Relaxed structures from a DFT study of CH3C(CH2)N adsorbed on Al/Cu-terminated η2-CuAl(001) (axes b < c < a)

They can include metastable forms and reference structures, such as a clean host or a free molecule. Learned potentials proposed many of the starting structures, and made any amorphous part.

A slab (Al60C3Cu55H5N), relaxed in rev-vdW-DF2 with the first 80 atoms held:
124
Lattice="11.861 0 0 -5.7262 10.3872 0 0 0 27.5" pbc="T T F"
Al 3.222 1.439 6
Cu 5.719 1.651 6.026
Al -0.295 3.516 6
Cu 2.202 3.728 6.026
Al 8.048 5.594 6
Cu -1.315 5.806 6.026
Al 4.531 7.671 6
Cu 7.028 7.883 6.026
Al 1.013 9.749 6
Cu 3.511 9.961 6.026
Al 8.217 1.863 6.053
Al 4.699 3.94 6.053
Al 1.182 6.018 6.053
Al -2.335 8.095 6.053
Al 6.008 10.173 6.053
Cu 1.074 1.818 7.314
Cu 9.417 3.895 7.314
Cu 5.9 5.973 7.314
Cu 2.382 8.05 7.314
Cu -1.135 10.128 7.314
Cu 10.333 1.429 7.399
Cu 6.815 3.507 7.399
Cu 3.298 5.584 7.399
Cu -0.219 7.662 7.399
Cu -3.737 9.739 7.399
Al 5.745 1.694 8.638
Al 2.228 3.772 8.638
Al -1.29 5.849 8.638
Al 7.054 7.926 8.638
Al 3.536 10.004 8.638
Al 2.954 0.985 8.86
Al -0.563 3.063 8.86
Al 7.78 5.14 8.86
Al 4.263 7.217 8.86
Al 0.745 9.295 8.86
Al 0.163 0.276 9.083
Al 8.507 2.353 9.083
Al 4.989 4.431 9.083
Al 1.472 6.508 9.083
Al -2.046 8.586 9.083
Cu 7.436 0.541 10.321
Cu 3.919 2.618 10.321
Cu 0.401 4.696 10.321
Cu -3.116 6.773 10.321
Cu 5.227 8.851 10.321
Cu 4.834 0.152 10.406
Cu 1.317 2.229 10.406
Cu -2.201 4.307 10.406
Cu 6.143 6.384 10.406
Cu 2.625 8.462 10.406
Al 9.552 0.107 11.668
Cu 0.189 0.319 11.694
Al 2.686 0.531 11.72
Al 6.035 2.185 11.668
Cu 8.532 2.397 11.694
Al -0.832 2.608 11.72
Al 2.517 4.262 11.668
Cu 5.015 4.474 11.694
Al 7.512 4.686 11.72
Al -1 6.34 11.668
Cu 1.497 6.551 11.694
Al 3.995 6.763 11.72
Al -4.518 8.417 11.668
Cu -2.02 8.629 11.694
Al 0.477 8.841 11.72
Cu 7.404 0.486 12.982
Cu 3.886 2.564 12.982
Cu 0.369 4.641 12.982
Cu -3.148 6.718 12.982
Cu 5.195 8.796 12.982
Cu 4.802 0.097 13.067
Cu 1.284 2.175 13.067
Cu -2.233 4.252 13.067
Cu 6.111 6.33 13.067
Cu 2.593 8.407 13.067
Al 0.214 0.362 14.305
Al 8.557 2.44 14.305
Al 5.04 4.517 14.305
Al 1.523 6.595 14.305
Al -1.995 8.672 14.305
Al 5.784 1.776 14.536
Al 7.102 8 14.532
Al 3.577 10.067 14.531
Al 2.295 3.779 14.573
Al -1.313 5.878 14.587
Al -0.563 3.062 14.669
Al 0.786 9.365 14.725
Al 3.012 1.005 14.75
Al 7.787 5.218 14.782
Al 4.289 7.264 14.762
Cu 0.643 5.045 15.94
Cu -0.286 7.56 15.932
Cu 10.244 1.281 16.062
Cu 6.759 3.378 16.087
Cu 3.166 5.47 16.068
Cu -3.835 9.608 16.081
Cu 7.695 0.973 16.179
Cu 4.169 3.085 16.222
Cu 5.46 9.275 16.2
Cu -2.804 7.22 16.257
Al 0.603 1.062 17.107
Al 8.983 3.125 17.106
Cu -0.476 3.244 17.118
Al 5.425 5.16 17.091
Al -1.625 9.297 17.113
Cu 3.038 1.172 17.249
Cu 0.816 9.416 17.225
Al 5.515 1.305 17.301
Cu 7.977 5.323 17.305
Cu 4.269 7.331 17.285
Al 6.811 7.533 17.297
Al 3.234 9.521 17.268
Al 1.605 6.991 17.483
Al 2.038 3.522 17.582
Al -1.178 5.714 17.585
N 0.403 6.098 18.752
H 2.924 5.227 19.27
C 2.108 4.519 19.469
C 0.788 5.107 19.542
H -0.313 3.337 20.082
H 2.358 3.82 20.277
H -1.211 4.865 20.344
C -0.222 4.391 20.399
H 0.114 4.387 21.448

A slab (Al60C3Cu55H5N), relaxed in rev-vdW-DF2 with the first 80 atoms held:
124
Lattice="11.861 0 0 -5.7262 10.3872 0 0 0 27.5" pbc="T T F"
Al 3.222 1.439 6
Cu 5.719 1.651 6.026
Al -0.295 3.516 6
Cu 2.202 3.728 6.026
Al 8.048 5.594 6
Cu -1.315 5.806 6.026
Al 4.531 7.671 6
Cu 7.028 7.883 6.026
Al 1.013 9.749 6
Cu 3.511 9.961 6.026
Al 8.217 1.863 6.053
Al 4.699 3.94 6.053
Al 1.182 6.018 6.053
Al -2.335 8.095 6.053
Al 6.008 10.173 6.053
Cu 1.074 1.818 7.314
Cu 9.417 3.895 7.314
Cu 5.9 5.973 7.314
Cu 2.382 8.05 7.314
Cu -1.135 10.128 7.314
Cu 10.333 1.429 7.399
Cu 6.815 3.507 7.399
Cu 3.298 5.584 7.399
Cu -0.219 7.662 7.399
Cu -3.737 9.739 7.399
Al 5.745 1.694 8.638
Al 2.228 3.772 8.638
Al -1.29 5.849 8.638
Al 7.054 7.926 8.638
Al 3.536 10.004 8.638
Al 2.954 0.985 8.86
Al -0.563 3.063 8.86
Al 7.78 5.14 8.86
Al 4.263 7.217 8.86
Al 0.745 9.295 8.86
Al 0.163 0.276 9.083
Al 8.507 2.353 9.083
Al 4.989 4.431 9.083
Al 1.472 6.508 9.083
Al -2.046 8.586 9.083
Cu 7.436 0.541 10.321
Cu 3.919 2.618 10.321
Cu 0.401 4.696 10.321
Cu -3.116 6.773 10.321
Cu 5.227 8.851 10.321
Cu 4.834 0.152 10.406
Cu 1.317 2.229 10.406
Cu -2.201 4.307 10.406
Cu 6.143 6.384 10.406
Cu 2.625 8.462 10.406
Al 9.552 0.107 11.668
Cu 0.189 0.319 11.694
Al 2.686 0.531 11.72
Al 6.035 2.185 11.668
Cu 8.532 2.397 11.694
Al -0.832 2.608 11.72
Al 2.517 4.262 11.668
Cu 5.015 4.474 11.694
Al 7.512 4.686 11.72
Al -1 6.34 11.668
Cu 1.497 6.551 11.694
Al 3.995 6.763 11.72
Al -4.518 8.417 11.668
Cu -2.02 8.629 11.694
Al 0.477 8.841 11.72
Cu 7.404 0.486 12.982
Cu 3.886 2.564 12.982
Cu 0.369 4.641 12.982
Cu -3.148 6.718 12.982
Cu 5.195 8.796 12.982
Cu 4.802 0.097 13.067
Cu 1.284 2.175 13.067
Cu -2.233 4.252 13.067
Cu 6.111 6.33 13.067
Cu 2.593 8.407 13.067
Al 0.214 0.362 14.305
Al 8.557 2.44 14.305
Al 5.04 4.517 14.305
Al 1.523 6.595 14.305
Al -1.995 8.672 14.305
Al 5.786 1.761 14.543
Al 2.263 3.842 14.526
Al 3.581 10.083 14.522
Al -1.239 5.869 14.57
Al 7.061 7.966 14.577
Al -0.509 3.087 14.733
Al 4.259 7.287 14.748
Al 2.982 1.031 14.757
Al 7.798 5.189 14.785
Al 0.776 9.345 14.758
Cu 3.212 5.451 16.047
Cu -2.859 7.162 16.016
Cu 10.251 1.299 16.065
Cu 6.74 3.373 16.089
Cu -0.304 7.516 16.078
Cu -3.821 9.584 16.087
Cu 7.709 0.989 16.185
Cu 4.178 3.064 16.175
Cu 0.66 5.15 16.196
Cu 5.496 9.302 16.198
Al 0.593 1.01 17.11
Al 8.976 3.14 17.099
Al 5.415 5.179 17.088
Al 1.907 7.225 17.121
Al -1.602 9.328 17.055
Cu -0.456 3.235 17.222
Cu 3.049 1.153 17.26
Al 5.527 1.323 17.317
Al 2.003 3.407 17.311
Cu 7.891 5.31 17.313
Cu 4.375 7.371 17.257
Cu 0.849 9.456 17.263
Al 3.321 9.612 17.303
Al 6.813 7.633 17.503
Al -1.404 5.572 17.572
N 7.918 6.786 18.723
C -1.793 6.046 19.54
C -2.913 6.999 19.486
H -2.136 5.046 19.857
H -1.799 8.758 20.035
H -3.579 8.998 20.007
H -0.957 6.368 20.174
C -2.776 8.29 20.251
H -2.784 8.089 21.335

A slab (Al60C3Cu55H5N), relaxed in rev-vdW-DF2 with the first 80 atoms held:
124
Lattice="11.861 0 0 -5.7262 10.3872 0 0 0 27.5" pbc="T T F"
Al 3.222 1.439 6
Cu 5.719 1.651 6.026
Al -0.295 3.516 6
Cu 2.202 3.728 6.026
Al 8.048 5.594 6
Cu -1.315 5.806 6.026
Al 4.531 7.671 6
Cu 7.028 7.883 6.026
Al 1.013 9.749 6
Cu 3.511 9.961 6.026
Al 8.217 1.863 6.053
Al 4.699 3.94 6.053
Al 1.182 6.018 6.053
Al -2.335 8.095 6.053
Al 6.008 10.173 6.053
Cu 1.074 1.818 7.314
Cu 9.417 3.895 7.314
Cu 5.9 5.973 7.314
Cu 2.382 8.05 7.314
Cu -1.135 10.128 7.314
Cu 10.333 1.429 7.399
Cu 6.815 3.507 7.399
Cu 3.298 5.584 7.399
Cu -0.219 7.662 7.399
Cu -3.737 9.739 7.399
Al 5.745 1.694 8.638
Al 2.228 3.772 8.638
Al -1.29 5.849 8.638
Al 7.054 7.926 8.638
Al 3.536 10.004 8.638
Al 2.954 0.985 8.86
Al -0.563 3.063 8.86
Al 7.78 5.14 8.86
Al 4.263 7.217 8.86
Al 0.745 9.295 8.86
Al 0.163 0.276 9.083
Al 8.507 2.353 9.083
Al 4.989 4.431 9.083
Al 1.472 6.508 9.083
Al -2.046 8.586 9.083
Cu 7.436 0.541 10.321
Cu 3.919 2.618 10.321
Cu 0.401 4.696 10.321
Cu -3.116 6.773 10.321
Cu 5.227 8.851 10.321
Cu 4.834 0.152 10.406
Cu 1.317 2.229 10.406
Cu -2.201 4.307 10.406
Cu 6.143 6.384 10.406
Cu 2.625 8.462 10.406
Al 9.552 0.107 11.668
Cu 0.189 0.319 11.694
Al 2.686 0.531 11.72
Al 6.035 2.185 11.668
Cu 8.532 2.397 11.694
Al -0.832 2.608 11.72
Al 2.517 4.262 11.668
Cu 5.015 4.474 11.694
Al 7.512 4.686 11.72
Al -1 6.34 11.668
Cu 1.497 6.551 11.694
Al 3.995 6.763 11.72
Al -4.518 8.417 11.668
Cu -2.02 8.629 11.694
Al 0.477 8.841 11.72
Cu 7.404 0.486 12.982
Cu 3.886 2.564 12.982
Cu 0.369 4.641 12.982
Cu -3.148 6.718 12.982
Cu 5.195 8.796 12.982
Cu 4.802 0.097 13.067
Cu 1.284 2.175 13.067
Cu -2.233 4.252 13.067
Cu 6.111 6.33 13.067
Cu 2.593 8.407 13.067
Al 0.214 0.362 14.305
Al 8.557 2.44 14.305
Al 5.04 4.517 14.305
Al 1.523 6.595 14.305
Al -1.995 8.672 14.305
Al 5.772 1.775 14.521
Al -1.242 5.923 14.528
Al 7.096 7.993 14.538
Al 3.579 10.094 14.504
Al 2.252 3.777 14.591
Al 3.015 1.011 14.748
Al -0.572 3.117 14.728
Al 7.803 5.194 14.742
Al 0.78 9.339 14.746
Al 4.294 7.335 14.87
Cu 3.215 5.473 15.961
Cu 7.683 0.979 16.138
Cu 10.26 1.282 16.066
Cu 6.749 3.363 16.05
Cu 0.693 5.109 16.136
Cu -0.276 7.51 16.087
Cu -3.818 9.613 16.074
Cu 4.157 3.105 16.238
Cu -2.843 7.216 16.163
Cu 5.49 9.287 16.228
Al 5.45 5.203 16.986
Al 0.626 1.06 17.127
Al 8.939 3.068 17.108
Al -1.605 9.315 17.097
Cu 3.056 1.174 17.249
Cu -0.469 3.228 17.204
Cu 7.903 5.302 17.237
Al 3.274 9.594 17.234
Al 5.526 1.319 17.299
Al -1.475 5.477 17.301
Al 6.866 7.568 17.349
Cu 0.857 9.426 17.25
Al 1.822 7.118 17.412
Cu 4.391 7.373 17.503
Al 2.057 3.526 17.636
N 2.958 6.594 18.793
C 2.082 4.446 19.515
H 4.918 4.353 19.55
H 1.054 4.835 19.531
C 3.1 5.495 19.48
C 4.421 5.165 20.122
H 5.086 6.037 20.138
H 2.226 3.695 20.304
H 4.284 4.775 21.142
